Simulation summary

## NbFeLi<sub>3</sub>O<sub>5</sub> (P-1)
r2SCAN+U results
remark: the magnetic order is undecided
maximum on-site magnetic moment: 3.39 μB
magnetization: 0.00 T
energy by which FM order is favored over the best competing order: 0.0 meV per magnetic atom

## Ir<sub>3</sub>Ca<sub>2</sub>Si (P6<sub>3</sub>/mmc)
r2SCAN results
cell volume per atom: 17 A^3/atom